## Si2H6 adsorbed on fluorinated monoclinic HfO2(-111), with 18.3 F per nm², coverage 0.76 per nm², intact
RPBE-D3//r2SCAN+rVV10 results
remark: not checked against measurements; the surface is metastable, as it has a lower form
adsorption energy (negative if bound): -0.26 eV

## *CH3CH2CH2 → *CH3CHCH2 + *H on the Al/Sc-terminated Al3Sc(111) facet
r2SCAN+rVV10//rev-vdW-DF2 results
remark: the same calculation in rev-vdW-DF2 missed its lab check
activation energy from the adsorbed reactant: 0.85 eV

## otherwise H-covered Al0.25Ga0.75N(0001), reaction NH2* + H* → NH3(g) (recombinative desorption) at two neighbouring top atoms (Ga-NH2 and Ga-H), H on three top atoms in four, 1.04 nm² cell
HSE06-D3(BJ)//r2SCAN+rVV10 results
remark: not checked against measurements; one random arrangement of the alloy; the surface rearranged as it relaxed
net reaction energy to the desorbed, separated products: 2.99 eV
reaction energy with products still adsorbed: 1.11 eV
desorption energy of the gaseous product: 1.89 eV

## amorphous phase of In-Ga-Zn-O with 1:3:2 cation stoichiometry, O atom (neighbours Ga at 1.85 Å (which has 4 O), In at 2.14 Å (4 O), Zn at 2.14 Å (4 O), Zn at 2.16 Å (5 O); 2.4 Å from the defect) at an O vacancy (charge +2; the missing O was bonded to 1 In, 1 Ga and 2 Zn; nearest metals In at 2.4 Å, Zn at 2.5 Å, Zn at 2.8 Å, Ga at 3.0 Å and Ga at 3.3 Å)
LAK on r2SCAN geometries results
remark: such values missed their lab check; a learned potential made the glass
¹⁷O quadrupole coupling C_Q (eQV_zz/h): 2.71 MHz
asymmetry parameter of the nuclear quadrupole interaction: 0.51

## one yttrium atom on an unsupported 1H-phase MoSe2 monolayer with one selenium vacancy on the upper side, TS for passing through the sheet
r2SCAN+rVV10 results
E_def(sheet): 6.48 eV

## the aqueous equilibrium [Sb(H3SiO4)(OH)2(H2O)] ⇌ [Sb(H2SiO4)(OH)2(H2O)]⁻ + H⁺, ligand, in any protonation state: silicate
ωB97M-V/C-PCM//B3LYP-D4 with no outer waters and a literature proton hydration energy results
remark: the same calculation in ωB97M-V/SMD missed its lab check
pKa (25 °C): 12.1

## Sb dissolved interstitially in a-SiCN:H with 39% H, charge state q = +2, lowest-energy site per supercell, averaged over supercells
DFT-r2SCAN results
remark: the glass is a bond-switching model
Bader charge of Sb: 0.95 e
total spin moment M_tot: 1 Bohr magnetons

## theta-Al2O3 (C2/m), vacancy of Al next to a vacancy of O, charge 0, spin 1/2, on the Al site with 4 O at a mean 1.77 Å and the O site with 3 Al at a mean 1.83 Å, about Cs symmetry, nucleus: Al with 4 O at 1.73 to 1.80 Å, 3.21 Å from the atom with the most spin
PBEsol on HSE06 geometries results
atomic spin population (Voronoi partitioning): -0.001 electrons